Simulation summary

According to MACE-MPA-0 (machine-learned potential), Lu3MgO (Pm-3m) has an arithmetic mean of the Voigt and Reuss shear moduli of 37.33 GPa, a Hill-averaged Young's modulus of 97.03 GPa, a C11 of 109.3 GPa, a C12 of 66.52 GPa, a C44 of 54.19 GPa and a Poisson's ratio (Voigt–Reuss–Hill average) of 0.300.

According to LDA, Ca2CsKP2 (P4mm) has a volume per atom of 30.8 Å^3/atom.

According to r2SCAN, Ge2Sn3 (Imm2) has a volume per atom of 30.1 Å^3/atom.

According to revTPSS, CaLaPdZn (F-43m) has a volume per atom of 23.4 Å^3/atom.

According to HSEsol, VPt3Zn2 (P4/mmm) has a calculated band gap of 0.00 eV.

At the LDA level, Ba2Zn (I4/mcm) shows a formation energy per atom of -0.05 eV per atom.

According to r2SCAN, Cd6MgSe6Te (R3m) has a conduction-band effective mass of 0.11 m₀.

At the PET-OMat-S (machine-learned potential) level, Mg2SeTe (R3m) (biaxial ε∥ = -2.4%, (0001) plane) (remark: without LO-TO splitting) shows a highest Γ-point phonon frequency of 296 cm-1.

At the r2SCAN level, HfZr2Al (P4/mmm) shows a density of states within about 0.2 eV of the Fermi energy of 0.754 states/eV per atom, an orientationally averaged unscreened plasma frequency of 3.704 eV, an in-plane Drude plasma frequency of 3.824 eV, a free-carrier plasma energy in the c direction of 3.450 eV, an orientation-averaged ρλ product of 14.49 10⁻¹⁶ Ω m² and a ρλ figure of merit for basal-plane transport of 13.66 10⁻¹⁶ Ω m².

According to HSE06, LaSc2Si3 (P4/mmm) has a volume per atom of 20.0 Å^3/atom.

According to LDA, AlInS3 (R3m) (biaxial ε∥ = +0.75%, (0001) plane) has an E(ε) − E(0) of 0.903 meV per atom and a ⟨σ∥⟩ (tension positive) of 0.967 GPa.

At the PET-OMat-S (machine-learned potential) level, Zn2SeTe (R3m) shows a volume per atom of 26.6 Å^3/atom.